## Ag5Sn2Te7 [C2]
r²SCAN+rVV10 results
mean Bader atomic volume of silver: 25.1 Å^3
mean Bader atomic volume of tin: 26.7 Å^3
mean Bader atomic volume of tellurium: 39.3 Å^3

## La3Ir2Ge4 [C2/m]
DFT-r2SCAN results
mean Bader atomic volume of lanthanum: 22.4 Å^3
mean Bader atomic volume of iridium: 23.3 Å^3
mean Bader atomic volume of germanium: 21.9 Å^3

## Mg4ZrPt5 [P4/mmm]
DFT-r2SCAN results
mean Bader atomic volume of magnesium: 5.1 Å^3
mean Bader atomic volume of zirconium: 13.0 Å^3
mean Bader atomic volume of platinum: 25.3 Å^3

## YPS [P4/nmm]
DFT-r2SCAN results
mean Bader atomic volume of yttrium: 13.7 Å^3
mean Bader atomic volume of phosphorus: 20.5 Å^3
mean Bader atomic volume of sulfur: 24.1 Å^3

## rock salt KBr [Fm-3m]
r²SCAN+rVV10 results
mean Bader atomic volume of potassium: 21.9 Å^3
mean Bader atomic volume of bromine: 48.0 Å^3

## Sr2YNi2AlO7 [Ima2]
r²SCAN+U results
mean Bader atomic volume of strontium: 16.2 Å^3
mean Bader atomic volume of yttrium: 12.3 Å^3
mean Bader atomic volume of nickel: 9.7 Å^3
mean Bader atomic volume of aluminum: 3.6 Å^3
mean Bader atomic volume of oxygen: 14.2 Å^3

## ludwigite-type Cu2FeO2(BO3)
r²SCAN+U results
mean Bader atomic volume of copper: 9.4 Å^3
mean Bader atomic volume of iron: 7.6 Å^3
mean Bader atomic volume of boron: 1.5 Å^3
mean Bader atomic volume of oxygen: 12.1 Å^3

## C14H12CoN2O10 [P-1]
r²SCAN+rVV10 results
mean Bader atomic volume of nitrogen: 12.5 Å^3
mean Bader atomic volume of hydrogen: 3.5 Å^3
mean Bader atomic volume of cobalt: 9.3 Å^3
mean Bader atomic volume of carbon: 8.3 Å^3
mean Bader atomic volume of oxygen: 16.2 Å^3

## La2Rh3ZnGa4 [P-4m2]
DFT-r2SCAN results
mean Bader atomic volume of lanthanum: 21.6 Å^3
mean Bader atomic volume of rhodium: 22.2 Å^3
mean Bader atomic volume of zinc: 16.1 Å^3
mean Bader atomic volume of gallium: 16.1 Å^3

## Ba2Pt4InBi3 [P-4m2]
r²SCAN+rVV10 results
mean Bader atomic volume of barium: 26.3 Å^3
mean Bader atomic volume of platinum: 26.7 Å^3
mean Bader atomic volume of indium: 20.9 Å^3
mean Bader atomic volume of bismuth: 24.9 Å^3

## PbBiO2Br [Cmcm]
DFT-r2SCAN results
mean Bader atomic volume of lead: 22.4 Å^3
mean Bader atomic volume of bismuth: 20.8 Å^3
mean Bader atomic volume of oxygen: 13.6 Å^3
mean Bader atomic volume of bromine: 34.0 Å^3

## Rb2FeSbF6 [I4/mmm]
r²SCAN+U results
mean Bader atomic volume of rubidium: 27.6 Å^3
mean Bader atomic volume of iron: 9.5 Å^3
mean Bader atomic volume of antimony: 23.4 Å^3
mean Bader atomic volume of fluorine: 16.4 Å^3